## CuFe3Sb2O8 (R-3m)
DFT-r2SCAN results
net magnetic moment: 0.00 μB per atom

## LuTaO4 (P2/c)
DFT-r2SCAN results
bulk modulus: 171 GPa

## Lu2Ni8Be9 (R-3m)
DFT-r2SCAN results
bulk modulus: 150 GPa

## Ra2CrWO6 (P-6m2)
r²SCAN+U+rVV10 results
density: 9.23 g/cm³
energy above competing phases: 15 meV/atom

## Cs3W2Br9 (R3m)
DFT-r2SCAN results
density: 5.15 g/cm³
energy above competing phases: 23 meV/atom
cohesive energy: 3.39 eV/atom

## SiAs (P63/mmc)
DFT-r2SCAN results
volume: 23.9 Å³ per atom

## SrCaPb (P4/nmm)
DFT-r2SCAN results
formation energy: -0.69 eV per atom

## CuFeS4 (P21/c)
DFT-PBE results
density: 4.67 g/cm³
energy above competing phases: 50 meV/atom
cohesive energy: 3.73 eV/atom
states at Fermi level: 0.45 per eV per atom